Simulation summary

rutile stannic oxide [P4_2/mnm], Ga–Ga complex (Ga_Sn–Ga_Sn), charge -1, spin 1/2, about Cs symmetry, nucleus: Sn with 6 O at 2.05 to 2.10 Å, 3.64 Å from the atom with the most spin
functional: PBEsol on HSE06 geometries
site spin magnetisation (Voronoi-cell integration): -0.001 electrons

hexagonal lanthana, Si replacing La, charge 0, spin 1/2, about Cs symmetry, nucleus: La with 7 O at 2.33 to 2.84 Å, 3.8 Å from the atom with the most spin
functional: hybrid DFT (HSE06)
remark: this charge is never the stable one; probably depends on the cell's size
site spin magnetisation (Voronoi-cell integration): 0.116 electrons
PAW-sphere s spin population of the atom: 0.002 electrons
p-orbital spin population in the atom's PAW sphere: 0.004 electrons
d-projected spin magnetization within the atom's PAW sphere: 0.050 electrons
f-projected spin magnetization within the atom's PAW sphere: 0.008 electrons

zinc blende Si0.5Ge0.5, Cr at an interstitial site, an ordered alloy, charge +1, spin 5/2, about Td symmetry, nucleus: Si with 4 Ge at 2.39 to 2.47 Å and 1 Cr at 2.51 Å, 2.51 Å from the atom with the most spin, mean of 4 alike
functional: hybrid DFT (HSE06)
site spin magnetisation (Voronoi-cell integration): 0.074 electrons
PAW-sphere s spin population of the atom: -0.005 electrons
p-orbital spin population in the atom's PAW sphere: 0.010 electrons
d-projected spin magnetization within the atom's PAW sphere: 0.009 electrons

cubic Y2O3 [Ia-3], F on O's site next to F on O's site, charge -1, spin 1/2, about C1 symmetry, nucleus: Y with 6 O at 2.24 to 2.37 Å, 3.74 Å from the atom with the most spin
functional: DD-PBE0 on HSE06 geometries
site spin magnetisation (Voronoi-cell integration): 0.121 electrons

polar orthorhombic hafnia [Pca2_1], Ta–Zr complex (Ta_Hf–Zr_Hf), charge 0, spin 1/2, about C1 symmetry, nucleus: Hf with 7 O at 2.04 to 2.24 Å, 3.5 Å from the atom with the most spin
functional: DD-PBE0 on HSE06 geometries
remark: the electron may be partly the host's own
site spin magnetisation (Voronoi-cell integration): 0.003 electrons

α-quartz GeO2 [P3121], Al on Ge's site next to Y on Ge's site, charge -1, spin 1/2, about C1 symmetry, nucleus: Y with 4 O at 2.07 to 2.22 Å, part of the defect, 2.22 Å from the atom with the most spin
functional: r²SCAN on HSE06 geometries
site spin magnetisation (Voronoi-cell integration): -0.004 electrons

zircon-type ZrSiO4, La replacing Zr, charge 0, spin 1/2, about C1 symmetry, nucleus: Si with 4 O at 1.59 to 1.65 Å, 1.65 Å from the atom with the most spin
functional: PBEsol on HSE06 geometries
remark: the defect's images may have set the spin's place
site spin magnetisation (Voronoi-cell integration): -0.005 electrons

4H-silicon carbide, Os replacing Si, 4H polytype, charge -1, spin 1/2, on the hexagonal site of Si, about Cs symmetry, nucleus: Os with 4 C at 2.00 to 2.06 Å, part of the defect and with the most spin
functional: r²SCAN on HSE06 geometries
site spin magnetisation (Voronoi-cell integration): 0.351 electrons

zircon-type hafnium orthosilicate, B–F complex (B_Si–F_O), charge +1, spin 1/2, about Cs symmetry, nucleus: Hf with 8 O at 2.10 to 2.31 Å, 4.01 Å from the atom with the most spin
functional: r²SCAN on HSE06 geometries
site spin magnetisation (Voronoi-cell integration): 0.002 electrons

ordered Hf0.5Zr0.5O2 [Pc], Ta–Y complex (Ta_Hf–Y_Hf), polar orthorhombic phase, Hf and Zr in alternate (001) planes, charge +1, spin 1/2, about C1 symmetry, nucleus: Ta with 7 O at 1.93 to 2.20 Å, part of the defect, 4.32 Å from the atom with the most spin
functional: hybrid DFT (HSE06)
remark: a lower, rearranged state exists
site spin magnetisation (Voronoi-cell integration): -0.001 electrons
d-projected spin magnetization within the atom's PAW sphere: -0.001 electrons

beta-silicon nitride [P6_3/m], Si–Si complex (Si_N–Si_N), charge -1, spin 1/2, on the N site with 3 Si at a mean 1.73 Å and the N site with 3 Si at a mean 1.73 Å, about C1 symmetry, nucleus: Si with 3 N at 1.73 Å and 1 Si at 2.19 Å, 3.81 Å from the atom with the most spin
functional: PBEsol on HSE06 geometries
remark: this charge is never the stable one
site spin magnetisation (Voronoi-cell integration): 0.013 electrons

zinc-blende InP [F-43m], Mg on In's site next to P on In's site, charge 0, spin 1/2, about C1 symmetry, nucleus: In with 4 P at 2.54 to 2.61 Å, 6.43 Å from the atom with the most spin
functional: r²SCAN on HSE06 geometries
site spin magnetisation (Voronoi-cell integration): 0.016 electrons

monoclinic ZrO2 [P21/c], Ga on Zr's site next to Hf on Zr's site, charge 0, spin 1/2, about C1 symmetry, nucleus: Hf with 7 O at 2.04 to 2.27 Å, part of the defect, 5.76 Å from the atom with the most spin
functional: r²SCAN on HSE06 geometries
remark: a lower, rearranged state exists
site spin magnetisation (Voronoi-cell integration): 0.000 electrons

gallium(III) nitride, Fe–Sc complex (Fe_Ga–Sc_Ga), charge +1, spin 2, about C1 symmetry, nucleus: Fe with 4 N at 1.87 to 1.94 Å, part of the defect and with the most spin
functional: r²SCAN on HSE06 geometries
site spin magnetisation (Voronoi-cell integration): 3.511 electrons

diamond cubic Si [Fd-3m], Au on Si's site next to interstitial Na, charge +1, spin 1/2, about Cs symmetry, nucleus: Si with 3 Si at 2.28 to 2.47 Å, 1 Au at 2.49 Å and 1 Na at 2.57 Å, 3.84 Å from the atom with the most spin
functional: hybrid DFT (HSE06)
remark: the ground state is unsure
site spin magnetisation (Voronoi-cell integration): -0.019 electrons
PAW-sphere s spin population of the atom: -0.003 electrons
p-orbital spin population in the atom's PAW sphere: -0.013 electrons
d-projected spin magnetization within the atom's PAW sphere: 0.003 electrons

Si2N2O [Cmc21], vanadium (V, which isn't a vacancy) on Si's site, charge 0, spin 1/2, about C1 symmetry, nucleus: Si with 1 O at 1.62 Å and 3 N at 1.71 to 1.73 Å, 3.16 Å from the atom with the most spin
functional: PBEsol on HSE06 geometries
site spin magnetisation (Voronoi-cell integration): 0.008 electrons

gallium(III) arsenide, Se–vacancy complex (Se_As–V_Ga), charge -1, spin 1/2, about Cs symmetry, nucleus: Ga with 4 As at 2.46 to 2.50 Å, 2.47 Å from the atom with the most spin, mean of 2 alike
functional: PBEsol on HSE06 geometries
remark: probably depends on the cell's size
site spin magnetisation (Voronoi-cell integration): 0.028 electrons

germanium, In–S complex (In_Ge–S_Ge), at the measured lattice, charge 0, spin 1/2, about C3v symmetry, nucleus: Ge with 4 Ge at 2.45 to 2.46 Å, 2.45 Å from the atom with the most spin, mean of 6 alike
functional: DD-PBE0 on HSE06 geometries
remark: the cell is far too small for this state; sensitive to the k-mesh
site spin magnetisation (Voronoi-cell integration): 0.014 electrons

zinc(II) oxide, Ag–Ga complex (Ag_Zn–Ga_Zn), charge +1, spin 1/2, about C1 symmetry, nucleus: Ag with 4 O at 2.08 to 2.43 Å, part of the defect and with the most spin
functional: DD-PBE0 on HSE06 geometries
site spin magnetisation (Voronoi-cell integration): 0.439 electrons

α-quartz silicon dioxide [P3_221], Zr–K complex (Zr_Si–K_i), charge 0, spin 1/2, about C1 symmetry, nucleus: Zr with 4 O at 1.98 to 2.03 Å, part of the defect and with the most spin
functional: DD-PBE0 on HSE06 geometries
remark: this charge is never the stable one
site spin magnetisation (Voronoi-cell integration): 0.717 electrons

rutile TiO2 [P42/mnm], Cr on Ti's site, charge +1, spin 1/2, about C1 symmetry, nucleus: Cr with 6 O at 1.62 to 2.25 Å, part of the defect and with the most spin
functional: PBEsol on HSE06 geometries
site spin magnetisation (Voronoi-cell integration): 0.986 electrons

sapphire (aluminum oxide), Ta at an interstitial site, charge +1, spin 1, about S6 symmetry, nucleus: Al with 6 O at 1.83 to 1.98 Å, 3.69 Å from the atom with the most spin, mean of 6 alike
functional: r²SCAN on HSE06 geometries
site spin magnetisation (Voronoi-cell integration): 0.003 electrons

zinc-blende GaP [F-43m], O on P's site next to Si on Ga's site, charge +1, spin 1/2, about Cs symmetry, nucleus: Ga with 4 P at 2.36 to 2.39 Å, 3.82 Å from the atom with the most spin, mean of 2 alike
functional: PBEsol on HSE06 geometries
remark: this charge is never the stable one
site spin magnetisation (Voronoi-cell integration): 0.011 electrons